Simulation summary

[r2SCAN meta-GGA] Tl3BiNp2O9 (P-3m1): electron effective mass in the ab plane = 3.6 mₑ, me* along c = 4.4 mₑ
[r2SCAN+rVV10] C11H11ClN2O3 (P-1): conduction-band effective mass at 3° from the a axis = 3.0 mₑ, electron effective mass at 14° from [01−1] = 5.9 mₑ, electron effective mass at 25° from [1−1−1] = 32 mₑ
[r2SCAN+rVV10] Cd2GeSe4 (I-42m): electron effective mass in the ab plane = 0.17 mₑ, me* along c = 0.30 mₑ
[r2SCAN+U] triclinic Co1 O24 P6 Ti3 V2 (P1): effective mass of electrons in the [111] direction = 7.9 mₑ, electron effective mass at 18° from [1−10] = 30 mₑ, electron effective mass at 12° from [10−1] = 31 mₑ
[r2SCAN+U] monoclinic Ga2 Mo1 O6 Sc1 (C2/c): effective electron mass at 8° to the a* axis = 0.43 mₑ, electron effective mass along the b axis = 0.45 mₑ, electron effective mass at 8° from the c axis = 0.52 mₑ
[r2SCAN+rVV10] monoclinic TbAg(C2O4)(SO4)·H2O (C2/m): electron effective mass along the b axis = 6.6 mₑ, me* along c = 6.9 mₑ
[r2SCAN+rVV10] hexagonal tungsten(IV) telluride (WTe2) (P-6m2): electron effective mass in the ab plane = 0.46 mₑ, me* along c = 0.66 mₑ
[r2SCAN meta-GGA] α-BaZr(PO4)2: electron effective mass along the b axis = 0.93 mₑ, effective mass of electrons along the ab-plane normal = 5.9 mₑ, conduction-band effective mass along a = 35 mₑ